Computed values

Within r2SCAN meta-GGA, the six-layer hexagonal barium ruthenium trioxide (10-11) surface is found to have a surface energy of 1.0 J/m².
Hf₆N₅ in C2/m, No. 12 was studied in r2SCAN, from the optical spectrum, where its plasma energy of the free electrons equals 4.05 eV.
Within r2SCAN meta-GGA, Al₁₆Sb₁₅Te in I-43m, No. 217 is found to have a density of 4.20 g/cm³, an energy above competing phases of 37 meV/atom, a cohesive energy of 3.31 eV/atom and a states at Fermi level of 0.21 per eV per atom.
Within r2SCAN+U, Mn₃HF₅ in Cmmm, No. 65 is found to have a highest vibration at Γ, without the longitudinal shift of 1195 cm⁻¹.
Within the bands' velocities (r2SCAN, with PBEsol's spin-orbit correction), CsTi4Ge2Si2Te4 in C222 is found to have a plasma energy in r2SCAN, with any correction for spin-orbit coupling of 2.63 eV.
PdAs₂Se₂ in R-3m, No. 166 was studied in r2SCAN+rVV10, where its energy of formation equals -0.2 eV per atom.
Within r2SCAN meta-GGA, In₃S₂ in C2/m, No. 12 is found to have a shear modulus of 11 GPa and a Young's modulus of 27 GPa.
copper sulphate (CuSO₄) in Pnma, No. 62 was studied in r2SCAN+U, where its net moment equals 0.0 μB per atom.
Au₂MgLu₂Se₅ in P3m1, No. 156 was studied in HSEsol (remark: without LO-TO splitting), where its top optical phonon equals 306 cm⁻¹.
scandium orthotantalate (ScTaO₄) in C2/m, No. 12 was studied in r2SCAN0, where its energy of formation equals -3.5 eV per atom.
Mg4PtCu in I422 (spin-orbit: if heavy) was studied in the Boltzmann equation for a metal (on r2SCAN's electron-phonon coupling, with PBEsol's spin-orbit correction), where its phonon-limited resistivity at 300 K in r2SCAN, with any correction for spin-orbit coupling equals 8.41 μΩ cm, its phonon-limited resistivity at 300 K along the best direction in r2SCAN, with any correction for spin-orbit coupling equals 7.17 μΩ cm, its ratio of the highest to the lowest resistivity by direction in r2SCAN, with any correction for spin-orbit coupling equals 1.80, its mean free path of electrons at 300 K in r2SCAN, with any correction for spin-orbit coupling equals 15.9 nm, its Drude lifetime of the electrons at 300 K equals 16.1 fs and its resistivity at 300 K of a square wire 8 nm wide in r2SCAN, with any correction for spin-orbit coupling equals 20.7 μΩ cm.
Within r2SCAN+rVV10, BeSiSb2 in I-42d is found to have a density of 4.79 g/cm³, an energy above competing phases of 39 meV/atom and a cohesive energy of 3.53 eV/atom.
the AlCa₃O (100) surface in Pm-3m, No. 221 was studied in DFT (PBEsol), where its surface energy equals 0.8 J/m².
Nb₃Ti in P2/m, No. 10 was studied in r2SCAN meta-GGA, where its bulk modulus equals 159 GPa.
Within r2SCAN meta-GGA, LaRbSiO₄ in P2₁2₁2₁, No. 19 is found to have a density of 5.18 g/cm³, an energy above competing phases of 2 meV/atom and a cohesive energy of 6.11 eV/atom.
The (010) surface of Ta3WS8 in Imm2 was studied in r2SCAN+rVV10, where its surface energy equals 0.2 J/m².
Sr₄Ba₂Ge₃N₄ in Ccce, No. 68 was studied in r2SCAN meta-GGA, where its volume equals 26 Å³ per atom.
GaAl4N5 in R3m (temperature: 300, grain: 20, mass of: Ga, mass: 27.0) was studied in Boltzmann equation in PET-MAD, on a structure that the potential relaxed and DFT didn't, with Ga's mass set to 27, where its mean lattice thermal conductivity in grains of 20 nm at 300 K by the Boltzmann equation in a learned potential, with one element's mass changed equals 32.06 W/(m K).
Within r2SCAN meta-GGA, CuLa₃N₃ in P4/mmm, No. 123 is found to have an energy of formation of -1.3 eV per atom.
Within r2SCANh, Nb₂Ta₂CaSrO₁₂ in P2/c, No. 13 is found to have an energy of formation of -3.2 eV per atom.
Within r2SCAN meta-GGA, the (010) surface of KNaTa2Si4O14 in Pc is found to have a surface energy of 1.2 J/m².
Within r2SCAN meta-GGA, GaMg₂LiTe₄ in I-42m, No. 121 (temperature: 300) is found to have a lattice thermal conductivity along c at 300 K by the Boltzmann equation in r2SCAN of 8.39 W/(m K) and a rise in the lattice thermal conductivity in r2SCAN at 300 K with one isotope of each element of 2.5 %.
CuLi₂Sb in F-43m, No. 216 (temperature: 600, bands: hse06, carriers: holes, doping: 19) was studied in perturbation theory (r2SCAN), where its electronic permittivity, as AMSET was given it equals 14.6.
Within r2SCAN meta-GGA, Be₃Zn₄MgTe₈ in P1, No. 1 is found to have a bulk modulus of 51 GPa.
magnesium orthotellurate (Mg₃TeO₆) in R-3, No. 148 (spin-restricted) was studied in r2SCAN meta-GGA, where its energy of formation equals -2.3 eV per atom.
Mo₄Ga₃Se₁₁ in P321, No. 150 was studied in HSEsol, where its energy of formation equals -0.8 eV per atom.
Within r2SCAN meta-GGA, WAlLaO₆ in P312, No. 149 is found to have a shear modulus of 59 GPa and a Young's modulus of 157 GPa.
LuHO in F-43m (temperature: 300, grain: 20, mass of: H, mass: 19.0) was studied in Boltzmann equation in r2SCAN, with H's mass set to 19, where its mean lattice thermal conductivity in grains of 20 nm at 300 K by the Boltzmann equation in r2SCAN, with one element's mass changed equals 5.08 W/(m K).
Within r2SCAN meta-GGA, SnCo₂Hf₂Sb in P321, No. 150 is found to have a shear modulus of 72 GPa and a Young's modulus of 186 GPa.
Within r2SCAN meta-GGA, BaPb14Ti16SnO48 in P4mm is found to have a shear modulus of 44 GPa and a Young's modulus of 109 GPa.
Within r2SCAN meta-GGA, Li2CuTaS4 in P-42m is found to have a volume of 25 Å³ per atom.
nickel(II) metavanadate (NiV₂O₆) in C2/m, No. 12 was studied in r2SCAN meta-GGA (remark: the magnetic order is undecided), where its largest atomic moment equals 1.61 μB, its magnetisation equals 0.00 T and its lead of parallel spins over the best other order equals 0.0 meV per magnetic atom.